DFT results

With M05-2X, we obtain for SnPt₃S₄Se₄ [P3m1] (remark: doubtful) a computed largest energy gap near the Fermi level of 2.586 eV and a computed energy gap between occupied and unoccupied states of 2.586 eV.
With hybrid DFT (HSE06), we obtain for InGaAl₂S₆ [C2/c] a computed largest energy gap near the Fermi level of 2.432 eV and a computed energy gap between occupied and unoccupied states of 2.432 eV.
With hybrid DFT (HSE06), we obtain for a Bi_Si center in Ag₂ZnSiTe₄ [I4̄] (1-in-5 replacement) a computed largest energy gap near the Fermi level of 0.891 eV, a computed energy gap between occupied and unoccupied states of 0.568 eV, a total magnetic moment per cell of 1 μB and a highest spin moment of any atom of 0.122 μB.
With DFT-PBEsol, we obtain for MgInBr₃ [Pnma] a computed largest energy gap near the Fermi level of 1.692 eV and a computed energy gap between occupied and unoccupied states of 1.692 eV.